With MACE-MPA-0 (machine-learned potential), we obtain for the (001) surface of MnP-type NiSi (Pnma) (11.2 Å film) a specific surface energy of 1.9 J m-2.
Calculations on a (10-10) slab of hexagonal LiAg₃ (P6₃/mmc) (9.8 Å thick film) with GGA-PBE (remark: doubtful) yield a DOS(EF) of 0.316 states/eV per atom.